Simulation summary

Formula & Space group & Case & Functional & Remark & Result \\
\hline
amorphous oxide of In and Zn in the atomic ratio 5:1 & - & O atom (bonded to 2 In and 2 Zn; 3.79 Å from the defect) at an O vacancy holding one H (charge +1; as H on metal; the missing O was bonded to 3 In; nearest metals In at 2.0 Å, In at 2.0 Å, In at 2.2 Å, Zn at 3.3 Å and In at 3.6 Å) & LAK on r²SCAN geometries & such values missed their lab check; a learned potential made the glass & C_Q(¹⁷O) 3.33 MHz \\
the gas-phase dissociative electron attachment e⁻ + Y(NH2)(NMe2)2 → Y(NH2)(NMe2) + NMe2⁻ & - & - & ωB97M-V//ωB97X-D3(BJ) & not checked against measurements & thermochemical onset at 0 K 3.15 eV \\
silanol-terminated SiO₂(101) in the α-cristobalite structure, αOH = 4.9 OH/nm² (single silanols only) & - & reaction O-WCl4* + BH3 → O-WHCl3* + BH2Cl (ligand swap with a co-reactant; following O-H* + WCl5 → O-WCl4* + HCl; the grafted W is bonded to one O and one OH of the surface), 1.63 nm² cell & HSE06-D3(BJ)//r²SCAN+rVV10 with a ωB97M-V cluster correction & not checked against measurements; a lower path may exist & surface reaction barrier from the adsorbed reactant, E_act 0.60 eV; ETS relative to separated reactants -0.25 eV; reverse barrier (from the adsorbed state) 0.64 eV; overall activation energy, largest rise from any state to a later one, with desorption included 0.88 eV \\
amorphous In-Ga oxide (In:Ga = 1:2) & - & Ga atom (bonded to 4 O; 1.91 Å from the defect) at an O vacancy (charge +2; the missing O was bonded to 2 Ga; nearest metals Ga at 1.9 Å, Ga at 2.7 Å, Ga at 2.8 Å, In at 2.8 Å and Ga at 3.1 Å) & HSE06 on r²SCAN geometries & such values missed their lab check; a learned potential made the glass & ⁷¹Ga QCC (C_Q) -15.4 MHz \\
amorphous Ga2O3 & - & Ga atom (bonded to 5 O at 1.89 to 2.01 Å), defect-free, quenched sample 5 & r²SCAN & such values missed their lab check; a learned potential made the glass & ⁷¹Ga QCC (C_Q) 6.2 MHz; asymmetry parameter of the nuclear quadrupole interaction 0.79 \\
hydroxylated rutile SnO₂(110) with surface densities of 4.7 terminal and 4.7 bridging OH per nm² & - & surface O atom (bonded to 2 Sn, and to Ga of the adsorbate; 0.7 Å below the adsorbate-free surface's top heavy atom) beside the adsorbed product of the step O-GaMe2* + H2O → O-GaMe(OH)* + CH4 (earlier: GaMe3 binds at O-H and loses Me as CH4), coverage 0.78 per nm² & r²SCAN on r²SCAN+rVV10 geometries & the product may have lower forms & Bader charge on O in the ground state -1.29 e; Q_Bader of O (final state, incl. core-hole charge) -0.79 e \\
HZO (HfZrO₄) & Pc, No. 7 & scandium atom occupying a hafnium lattice site neighboring a nitrogen atom occupying an oxygen lattice site, polar orthorhombic phase, Hf and Zr in alternate (001) planes, charge +3, spin 1/2, on the O site with 2 Hf and 1 Zr at a mean 2.11 Å, about C1 symmetry, nucleus: Sc with 6 O at 1.96 to 2.25 Å and 1 N at 2.29 Å, part of the defect, 2.29 Å from the atom with the most spin & DD-PBE0 on HSE06 geometries & transition-metal guests' couplings missed their lab check & isotropic component of the ⁴⁵Sc hyperfine interaction -16.5 MHz; axial ⁴⁵Sc HFC parameter b (A∥ = A_iso + 2b) 3.26 MHz \\
Hf(NEtMe)4 adsorbed on Ge(100)-(2×1), with one Cl on each dimer atom & - & coverage 0.39 per nm², intact & rev-vdW-DF2//r²SCAN+rVV10 & not checked against measurements; the gap nearly closes, so it's sensitive to the cell and method; at best metastable, as a reacted form is lower in r2SCAN+rVV10 & E_ads (negative for stable adsorption) -0.70 eV \\
Ru(0001), with a quarter layer of O in hcp hollows (2×2) & - & band of the antisymmetric C-H stretch of CH3 bonded to C (mixed with the antisymmetric C-H stretch of CH2 bonded to C and Zn; the lower in wavenumber of 2 such; 3 modes per cell) at the reacting site after the step ZnEt2 → ZnEt* + Et*, 1.0 nm² cell & r²SCAN+rVV10 & such values missed their lab check in r2SCAN+rVV10; the product may have lower forms & min. harmonic freq. in the band 3048 cm-1; highest harmonic frequency in the band 3074 cm-1 \\
H-free amorphous silicon oxycarbide with 9 at.% C (Si₄₂C₁₀O₆₄ model) & - & reaction Si-C + CH3OH → Si-OCH3 + H-C of one molecule with one Si-C bond, at one 2.05 Å bond picked for a low transition state, with the attacked Si bonded to 2 O and 2 C, and the leaving C to 4 Si at angles of 100°, 101° and 113° to the bond & PBE0-D3(BJ) on r²SCAN+rVV10 geometries & the glass is a bond-switching model & calculated Eg(Γ) before the molecule arrives 6.71 eV; calculated zone-center band gap of the supercell with the intact molecule next to the reaction site 6.19 eV; calculated transition-state band gap at Γ 5.61 eV; calculated Eg(Γ) of the product cell 6.63 eV \\
Na+Y co-substituted ZnO in the zinc blende structure (cation site fractions: Na 4.17%, Y 4.17%) & - & stress-free, one quasi-random Zn44Na2Y2O48 cell & HSE06 on r²SCAN+rVV10 geometries & not checked against measurements & energy relative to the wurtzite-type (B4) structure 39.2 meV per formula unit \\
gaseous Cr(CO)4(PF3) & - & name: tetracarbonyl(trifluorophosphine)chromium & PBE0-D3(BJ)//ωB97X-D3(BJ) & not checked against measurements; a ground state's spin is unsure & adiabatic ionization potential 7.98 eV \\